Computed values

PBEsol gives MnAl3 in P42/mnm (under biaxial strain of +0.8% in the (001) plane) an electronic density of states near the Fermi level (within about 0.4 eV) of 0.387 states/eV per atom, a degree of spin polarisation around E_F of 20.61 %, a largest atomic spin magnetic moment of 0.971 μ_B, an elastic strain energy of 0.841 meV atom⁻¹ and an average in-plane stress (tensile positive) of 1.180 GPa.
HSE06 predicts that Fe3Co2Pt4Ni3 in P2/m has an electronic density of states near the Fermi level (within about 0.4 eV) of 0.199 states/eV per atom, a degree of spin polarisation around E_F of -10.76 % and a largest atomic spin magnetic moment of 3.562 μ_B.
HSE06 gives Cu2Ge in Pnma an electronic density of states near the Fermi level (within about 0.4 eV) of 0.239 states/eV per atom.
r2SCAN predicts that CoRu2Ni3GeSi5 in P4mm has an electronic density of states near the Fermi level (within about 0.4 eV) of 0.454 states/eV per atom.
r2SCAN gives MgCu2O3 in Pmmn (+1.5% shear strain between [100] and [001]) an electronic density of states near the Fermi level (within about 0.4 eV) of 0.351 states/eV per atom, an elastic strain energy of 0.454 meV atom⁻¹ and a tangential stress of 0.968 GPa.
WC gives Sr6TaO8 in Fm-3m (under biaxial strain of -3% in the (001) plane) an electronic density of states near the Fermi level (within about 0.4 eV) of 0.306 states/eV per atom.
LDA predicts that CaTaO2 in C2/m has an electronic density of states near the Fermi level (within about 0.4 eV) of 0.279 states/eV per atom.
HSE06 predicts that Ti3ZrBi2P2 in P-6m2 (P3m1-ordered, unlike-pair fraction 23%) (remark: doubtful: a label or description may not fit the structure that was computed) has an electronic density of states near the Fermi level (within about 0.4 eV) of 0.361 states/eV per atom.
HSEsol predicts that Mg2Ni10As3P in C2 (under biaxial strain of +3% in the (010) plane) has an electronic density of states near the Fermi level (within about 0.4 eV) of 0.384 states/eV per atom, an elastic strain energy of 13.49 meV atom⁻¹ and an average in-plane stress (tensile positive) of 5.609 GPa.
OFR2 predicts that Mg2Cu3Ge in P63/mmc has an electronic density of states near the Fermi level (within about 0.4 eV) of 0.229 states/eV per atom.
MS0 predicts that ZrNbMo2Si2 in Pmn21 has an electronic density of states near the Fermi level (within about 0.4 eV) of 0.557 states/eV per atom.
r2SCAN gives Zr9Pd11 in I4/m (4 GPa) an electronic density of states near the Fermi level (within about 0.4 eV) of 0.769 states/eV per atom.
r2SCAN predicts that Hf3MnCo2 in P-3m1 has an electronic density of states near the Fermi level (within about 0.4 eV) of 0.489 states/eV per atom, a degree of spin polarisation around E_F of 42.00 % and a largest atomic spin magnetic moment of 1.274 μ_B.
HSE06 gives GeTeSe in P-3m1 (fixed PtTeSe cell) an electronic density of states near the Fermi level (within about 0.4 eV) of 0.420 states/eV per atom.
PBEsol gives Mo2ZnO4 in Fd-3m (-1.5% uniaxial strain parallel to [110]) an electronic density of states near the Fermi level (within about 0.4 eV) of 0.491 states/eV per atom, an elastic strain energy of 0.857 meV atom⁻¹ and a stress along the uniaxial loading direction (positive for tension) of -1.612 GPa.
LDA gives MgCdY6In4 in P4/mmm an electronic density of states near the Fermi level (within about 0.4 eV) of 0.686 states/eV per atom.
PBEsol gives InGaTi5Sb7 in R3m an electronic density of states near the Fermi level (within about 0.4 eV) of 0.861 states/eV per atom, a degree of spin polarisation around E_F of -5.03 % and a largest atomic spin magnetic moment of 0.828 μ_B.
r2SCAN predicts that PdNi6Cu3Sn2 in P-3m1 has an electronic density of states near the Fermi level (within about 0.4 eV) of 0.689 states/eV per atom.
r2SCAN predicts that Ta2W9Mo in P-3m1 (under biaxial strain of +1.6% in the (11-20) plane) has an electronic density of states near the Fermi level (within about 0.4 eV) of 0.374 states/eV per atom, an elastic strain energy of 12.22 meV atom⁻¹ and an average in-plane stress (tensile positive) of 7.558 GPa.
r2SCAN predicts that TiCo6Al6 in Immm has an electronic density of states near the Fermi level (within about 0.4 eV) of 0.748 states/eV per atom, a degree of spin polarisation around E_F of -39.36 % and a largest atomic spin magnetic moment of 1.582 μ_B.
HISS gives Sc3CoAg2 in Cmmm ((001) biaxial strain, ε_∥ = +2.4%, ε_⊥ = 0) an electronic density of states near the Fermi level (within about 0.4 eV) of 0.530 states/eV per atom, an elastic strain energy of 13.38 meV atom⁻¹ and an average in-plane stress (tensile positive) of 4.604 GPa.
LDA predicts that Ni5In2 in Cccm has an electronic density of states near the Fermi level (within about 0.4 eV) of 1.015 states/eV per atom.
r2SCAN+D3(BJ) gives CdPbCu4O6 in Pmm2 an electronic density of states near the Fermi level (within about 0.4 eV) of 0.306 states/eV per atom.
PBEsol predicts that WCrO6 in P4/nmm (15 GPa) (remark: doubtful: the cell isn't fully relaxed) has an electronic density of states near the Fermi level (within about 0.4 eV) of 0.154 states/eV per atom.
TM gives Pd3Ni3Ag2AuIn6 in R3 an electronic density of states near the Fermi level (within about 0.4 eV) of 0.502 states/eV per atom.
r2SCAN gives Ca2HfBiO6 in P21/c an electronic density of states near the Fermi level (within about 0.4 eV) of 0.219 states/eV per atom.
optB88-vdW gives VCoGe in Pnma (-1.6% biaxial strain in the (001) plane) (remark: doubtful: the average over energy may be far from the value at the Fermi level itself, and can even change the other way) an electronic density of states near the Fermi level (within about 0.4 eV) of 0.901 states/eV per atom.
PBEsol predicts that LaCr7O12 in Im-3 (remark: doubtful) has an electronic density of states near the Fermi level (within about 0.4 eV) of 0.459 states/eV per atom.
PBEsol predicts that Sr2CaRhS6 in P21/c has an electronic density of states near the Fermi level (within about 0.4 eV) of 0.552 states/eV per atom.
HSE06 gives LaAuZn in Pnma an electronic density of states near the Fermi level (within about 0.4 eV) of 0.524 states/eV per atom.
r2SCAN gives Sr6AlGaO2 in I4/mmm an electronic density of states near the Fermi level (within about 0.4 eV) of 0.665 states/eV per atom.
PBEsol predicts that CrAl3 in I4/mmm has an electronic density of states near the Fermi level (within about 0.4 eV) of 0.465 states/eV per atom, a largest atomic spin magnetic moment of 1.760 μ_B, an E_MCA (positive: easy axis, negative: easy plane) of -0.004 meV atom⁻¹, a MAE density (easy axis if positive) of -0.045 MJ/m³ and a μ_orb of the most magnetic element of -0.010 μ_B.